First-principles data

HISS gives the (11-20) Co2Ir surface (space group P-6m2, No. 187) (film 3.9 angstroms in thickness) (remark: not the ground state; doubtful: the run may have ended in a false, metastable or unconverged electronic or spin state) a magnetization M of 1.49 μB/atom.

HISS gives the (010) Cs4O4Ru surface (space group C2/m, No. 12) (film 9.9 angstroms in thickness) a magnetization M of 0.22 μB/atom.

HSE gives the (100) facet of cobalt monogermanide (CoGe) (space group Pnma, No. 62) (film 8.0 angstroms in thickness) (remark: doubtful: the cells may be in different spin or electronic states, so their differences needn't come from the stated change) a magnetization M of 0.75 μB/atom.

r²SCAN predicts that the (11-20) Co4IrNi3 surface (space group P3m1, No. 156) (film 5.1 angstroms in thickness) has a magnetization M of 1.39 μB/atom.

r²SCAN+rVV10 gives the (001) CrN5Nb4 surface (space group I4/m, No. 87) (film 6.5 angstroms in thickness) a magnetization M of 0.34 μB/atom.

BEEF-vdW gives gadolinium niobate (GdNbO4) (space group P2/c, No. 13) a magnetization M of 1.17 μB/atom.

LDA (VWN) gives a (0001) film of gadolinium oxide (Gd2O3) (thickness of about 12 Å, with substitution of the outermost O by Se) a magnetization M of 2.80 μB/atom.

GGA-PBEsol predicts that a (010) film of LuO4Y (film thickness ~7 Å, plane indexed on the ordered lattice, Dy replacing the outermost Lu atoms) has a magnetization M of 0.42 μB/atom.

r²SCAN+rVV10 predicts that the (110) Pd2Ti3 surface (space group P4/mmm, No. 123) (film 4.0 angstroms in thickness) has a magnetization M of 0.53 μB/atom.

PBEsol+U gives Co2O6SnTi (space group R3, No. 146) a magnetization M of 0.60 μB/atom.

rVV10 predicts that Br6CuRu (space group C2/m, No. 12) has a magnetization M of 0.13 μB/atom.

vdW-DF2 gives Cd6MgMnS4Se4 (space group P2/m) a magnetization M of 0.30 μB/atom.

GGA-PBEsol gives Ni3Rh (space group I4/mmm, No. 139) a magnetization M of 0.67 μB/atom.

HSE gives a (110) film of FeInZr2 (around 9 Å in thickness, indices relative to the ordered structure's axes) a magnetization M of 0.12 μB/atom.

HISS predicts that a sheet of chromium sulfide chloride (CrSCl) (space group P3m1, No. 156) (2 layers thick) has a magnetization M of 1.00 μB/atom.

r²SCAN predicts that the (10-10) GeMn2 surface (space group P-62m, No. 189) (film 22.3 angstroms in thickness) has a magnetization M of 2.19 μB/atom.

MS-PBEl gives RuCo2Ni3Al6 (space group P2/m) a magnetization M of 0.07 μB/atom.

GGA-PBEsol predicts that the (100) surface of Pu2Pd2In (space group P4/mbm) (3.7 Å film) (remark: not the ground state) has a magnetization M of 2.33 μB/atom.

BLYP gives the (100) CoSi2WZr surface (space group I-4m2, No. 119) (film 7.5 angstroms in thickness) a magnetization M of 0.02 μB/atom.

EV93 gives potassium manganese chloride (KMnCl3) (space group P21/m, No. 11) (remark: not the ground state) a magnetization M of 1.00 μB/atom.

HSE predicts that Co4NiPd (space group P3m1, No. 156) has a magnetization M of 1.52 μB/atom.

HSE12 predicts that the (100) CCl2Eu2N2 surface (space group C2/m, No. 12) (film 9.4 angstroms in thickness) has a magnetization M of 2.00 μB/atom.

r²SCAN+rVV10 predicts that MnBr2 (space group P63mc) has a magnetization M of 1.67 μB/atom.

PBEsol+SOC gives Ba2CoVO6 (space group Fm-3m) (remark: doubtful: the run may have ended in a false, metastable or unconverged electronic or spin state) a magnetization M of 0.29 μB/atom.

vdW-DF gives the (10-10) Ba3FeO6Sb2 surface (space group P-3m1, No. 164) (film 10.0 angstroms in thickness) (remark: not the ground state) a magnetization M of 0.34 μB/atom.

HSEsol predicts that a sheet of Br6ReTl2 (space group C2/m, No. 12) (1-layer slab) (remark: not the ground state) has a magnetization M of 0.33 μB/atom.

vdW-DF2 predicts that a (110) film of Al2CoIr (around 10 Å in thickness) has a magnetization M of 0.00 μB/atom.

HSE predicts that a (110) film of HfFeRhAl (about 9 Å thick, with Tl for the outermost Al) has a magnetization M of 0.26 μB/atom.

HSE predicts that the (100) surface of FeCoPtNi (space group I-4m2) (3.7 Å film) (remark: doubtful: the cells may be in different spin or electronic states, so their differences needn't come from the stated change) has a magnetization M of 1.77 μB/atom.

HSE gives a (101) film of AuFe2Zr3 (film thickness ~9 Å, plane indexed on the ordered lattice, Co replacing the outermost Fe atoms) a magnetization M of 0.23 μB/atom.

PBEsol+SOC gives LiSe2Tb (space group R-3m, No. 166) a magnetization M of 1.48 μB/atom.

LDA predicts that the (10-10) Cl6LiTiTl2 surface (space group R-3, No. 148) (film 6.0 angstroms in thickness) has a magnetization M of 0.10 μB/atom.